Computed values

a neutral Cl atom interacting with a neutral Co atom in vacuum (μ < 0 if Co is δ−, lowest-energy electronic solution found) was studied in scalar-relativistic r2SCAN, where its dipole moment with the atoms 1.1 Å apart equals 1.27 D, its dipole moment with the atoms 1.2 Å apart equals 1.61 D, its dipole moment with the atoms 1.3 Å apart equals 1.80 D, its dipole moment with the atoms 1.4 Å apart equals 2.01 D, its dipole moment with the atoms 1.5 Å apart equals 2.54 D and its dipole moment with the atoms 1.6 Å apart equals 2.80 D.
A Cl atom (bonded to Ge; accepting an H bond from O; one of 2 alike) of intact adsorbed GeCl2 on α-cristobalite SiO2(101) with 4.9 single silanols per nm² (coverage 0.61 per nm²) was studied in HSE06 ΔSCF on r2SCAN+rVV10 geometries (remark: not checked against measurements), where its Cl 2p3/2 binding energy shift relative to Cl bonded to Ge in gas-phase GeCl2 equals -1.05 eV.
Within harmonic transition-state theory on optB88-vdW//rev-vdW-DF2, CH2NH2(ads) → CHNH2(ads) + H(ads) on the Ru(10-15) surface (remark: the same calculation in rev-vdW-DF2 missed its lab check on barriers) is found to have a log10(k1/s⁻¹), forward step, T = 200 °C of 6.5, a log10(k1/s⁻¹), forward step, T = 300 °C of 7.6, a log10(k1/s⁻¹), forward step, T = 400 °C of 8.4 and a log₁₀(k_−1/s⁻¹), reverse step, per site with θ = 1 for each reacting adsorbate, T = 300 °C of 7.1.
3-atom Ta nucleus on a Mo(110) substrate (lowest-energy structure lying parallel to the surface) was studied in r2SCAN+rVV10, where its shortest intracluster Ta–Ta distance equals 2.73 angstrom, its nearest-neighbour distance to surface Mo equals 2.50 angstrom, its total Bader charge of the cluster equals 0.54 e, its total Hirshfeld spin moment of the cluster equals 0.0 μB and its cluster–support adhesion energy, E_adh (gas-phase cluster fixed in the adsorbed geometry as reference, positive for binding) equals 15.16 eV.
Within B2GP-PLYP-D3(BJ)//ωB97X-D3(BJ), OsO⁺ formation from gas-phase OsOF (e⁻ + OsOF → OsO⁺ + F + 2e⁻) (remark: not checked against measurements; a ground state's spin is unsure) is found to have a reaction threshold energy from thermochemistry at 0 K of 14.34 eV.
Within r2SCAN meta-GGA, oxygen vacancy (V_O) in the vicinity of the Si4O5N2/Si(001) interface (0.3 Å into the a-Si4O5N2 layer from interface 1, bonded to 2 Si, EF at EV(Si), reference: O2 molecules) (remark: one site in one model; not checked against measurements) is found to have a defect formation energy in charge state 0 of 4.76 eV.
Me2S2 adsorbed on bare Cu(111) (coverage 1.14 per nm², intact) was studied in vdW-DF2 (remark: at best metastable, as a reacted form is lower in r2SCAN+rVV10), where its shortest bond from adsorbate S to surface Cu equals 2.61 angstrom.
Within HSE06 + transition-state theory with a kT/h prefactor, a near-interface Si dangling bond with three O neighbours in SiO2/Si(001) (model 3) (3.6 Å into the amorphous SiO2 from interface 2, total charge 0, reaction: Si• + HCl → Si-Cl + H) (remark: one path at one site in one model; the released atom ends up bonded, not free; not checked against measurements) is found to have a base-10 logarithm of the zero-point-corrected forward rate in s⁻¹ at 125 °C of 6.9 and a base-10 logarithm of the zero-point-corrected forward rate in s⁻¹ at 400 °C of 9.6.
cleavage of the CO–OH bond in gas-phase HOCO (parent molecule: hydroxyformyl radical) was studied in CCSD(T)//ωB97X-D3(BJ) (remark: not checked against measurements), where its 0 K bond dissociation energy equals 0.95 eV.
A Ge atom (bonded to 1 H at 1.51 Å and 3 O at 1.75 to 1.77 Å; 5.9 Å into the amorphous GeO2 from the interface) in a stack of GeO2/Ge(111) was studied in HSE06 hybrid DFT (remark: one small model of the interface), where its ground-state IAO charge of Ge equals 1.41 e.
Ru on Hf's site in free-standing monolayer 1T-HfS2 was studied in HSE06 hybrid DFT (remark: such sites, shapes and spins missed their lab check), where its net spin magnetic moment (q = -2) equals 0.0 μB, its minimum Ru–S distance for defect charge -2 equals 2.49 angstrom and its Bader charge on Ru (q = -2) equals 0.62 e.
An O atom (bonded to 2 In and 2 Ga; 3.82 Å from the defect) at an O vacancy holding one H (charge +1; as H on metal; the missing O was bonded to 1 In and 2 Ga; nearest metals Ga at 1.8 Å, Ga at 2.2 Å, In at 2.5 Å, Ga at 2.8 Å and In at 3.6 Å) in amorphous In-Ga oxide (In:Ga = 1:1) was studied in LAK on r2SCAN geometries (remark: such values missed their lab check; a learned potential made the glass), where its electric quadrupole coupling constant C_Q of the O-17 nucleus equals 2.12 MHz.
Within r2SCAN meta-GGA, N on the O site neighboring a La vacancy defect in A-type La2O3 (lowest-energy structure taken separately for each charge) (remark: the supercell may bias an open shell's anisotropy; not checked against measurements) is found to have a lowest principal value of the defect elastic dipole, q = +1, Fermi energy at the valence-band maximum (expansion positive) of -4.0 eV, a middle eigenvalue of the elastic dipole tensor, charge state +1, EF at the valence band maximum (positive for lattice expansion) of -1.7 eV and a largest principal value of the elastic dipole tensor in charge state +1 with the Fermi level at the VBM (positive for lattice expansion) of 5.1 eV.
Interstitial O next to interstitial O in monoclinic HfO2 [P21/c] (charge +1, spin 1/2, about C1 symmetry, nucleus: O with 1 O at 1.46 Å and 3 Hf at 2.11 to 2.37 Å, part of the defect, 3.79 Å from the atom with the most spin) was studied in DD-PBE0 on HSE06 geometries, where its Fermi contact hyperfine coupling a_iso of ¹⁷O equals 0.71 MHz, its anisotropic ¹⁷O hyperfine coupling constant b (A∥ = a + 2b) equals -0.16 MHz, its CQ(¹⁷O) equals -17.6 MHz and its local spin population from Voronoi analysis equals -0.001 electrons.
Within r2SCAN+rVV10, the reaction N-H* + Ta(NMe2)5 → N-Ta(NMe2)4* + HNMe2 (Ta(NMe2)5 = pentakis(dimethylamido)tantalum) on amorphous Si3N4 with 4.3×10¹⁴ cm⁻² NH2 and 4.3×10¹⁴ cm⁻² NH (slab cell with a surface area of 1.16 nm²) (remark: its edge-sharing tetrahedra may be unusually reactive; one patch of a glass that a learned potential made; the slab has a lower form) is found to have a Ta–N bond length of the newly formed bond in the product of 2.10 angstrom.
a neutral Sc atom interacting with a neutral Te atom in vacuum (zero of energy at infinitely separated atoms, lowest electronic state obtained) was studied in scalar-relativistic r2SCAN (remark: not checked against measurements), where its V(r = 0.6 Å) equals 1048.4 eV, its V(r = 0.7 Å) equals 617.8 eV, its V(r = 0.8 Å) equals 390.0 eV, its V(r = 0.9 Å) equals 258.4 eV, its V(r = 1 Å) equals 175.5 eV and its V(r = 1.1 Å) equals 119.3 eV.
Within r2SCAN meta-GGA, an O atom (bonded to 1 In, 2 Ga and 1 Zn at 1.84 to 2.39 Å) in non-crystalline InGaZnO4 formed by cooling at 3 kelvin per picosecond (sample 1, generated by quenching, no defect introduced) (remark: such values missed their lab check; a learned potential made the glass) is found to have an electric quadrupole coupling constant C_Q of the O-17 nucleus of 3.20 MHz and a quadrupolar asymmetry of 0.87.
gaseous B(iPr)Cl2 (name: dichloro(isopropyl)borane) was studied in ωB97M-V without VV10//ωB97X-D3(BJ) (remark: not checked against measurements), where its average static electronic dipole polarizability equals 11.8 Å3.
Within harmonic transition-state theory on rev-vdW-DF2, Si2H6* → SiH3SiH2* + H* on Rh(111) precovered with 9.9 Si/nm² (lateral cell area: 1.01 nm²) (remark: this method missed its lab check on clean surfaces' barriers) is found to have a log10(k1/s⁻¹), forward step, T = 200 °C of 9.8, a log10(k1/s⁻¹), forward step, T = 300 °C of 10.1, a log10(k1/s⁻¹), forward step, T = 400 °C of 10.4, a log₁₀(k_−1/s⁻¹), reverse step, per site with θ = 1 for each reacting adsorbate, T = 300 °C of 1.6 and a log10 γ at 300 °C, γ = reaction probability per gas-surface collision of -1.8.
A freestanding nanowire (growth direction [100], diameter 0.48 nm) of PtAl [P213] (6 atoms/cell, cell formula Al3Pt3) was studied in r2SCAN meta-GGA (remark: this method missed its lab check on elements' work functions; partly reconstructed from the ideal cut), where its work function equals 4.50 eV.
Within harmonic transition-state theory on r2SCAN+rVV10//rev-vdW-DF2, the reaction cyclo[CCCHCHCH]* → CHCHCHCC* on Mo/N-terminated β-Mo2N(001) (remark: the same calculation in rev-vdW-DF2 missed its lab check on barriers) is found to have a log10(k1/s⁻¹), forward step, T = 200 °C of -0.3, a log10(k1/s⁻¹), forward step, T = 300 °C of 2.1, a log10(k1/s⁻¹), forward step, T = 400 °C of 3.8 and a log10(k_−1/s⁻¹), reverse step, T = 300 °C of 0.8.
Within PBEsol ΔSCF on r2SCAN+rVV10 geometries, a C atom (in C2H4O2; bonded to 2 O and C, and to Si of the surface) of reacted acetic acid (inserted into a surface Si-Si bond) on dimerized Si(100) (2×1) with a monolayer of F, one on each dimer atom (adsorption density 0.85 nm⁻²) (remark: not checked against measurements; other products may be lower) is found to have a ΔBE(C 1s) vs. C bonded to 2 O and C in AcOH(g) of -1.75 eV.
one Au atom on free-standing pristine monolayer 1H-WSe2, at 2% biaxial tension was studied in rev-vdW-DF2 on r2SCAN+rVV10 geometries (remark: not checked against measurements), where its penetration barrier through the sheet from the landing site equals 3.20 eV.
A Ga atom (bonded to 4 O; 3.69 Å from the defect) at an O vacancy holding one H (charge +1; as H on metal; the missing O was bonded to 2 Ga and 2 Zn; nearest metals Ga at 1.7 Å, Zn at 2.5 Å, Zn at 2.7 Å, Zn at 3.4 Å and Ga at 3.6 Å) in amorphous Ga-Zn mixed oxide with a molar Ga-to-Zn ratio of 1:2 was studied in r2SCAN meta-GGA (remark: such values missed their lab check; a learned potential made the glass; includes a lasting rearrangement of the glass), where its ⁷¹Ga quadrupolar coupling constant C_Q equals 28.9 MHz and its quadrupolar asymmetry equals 0.75.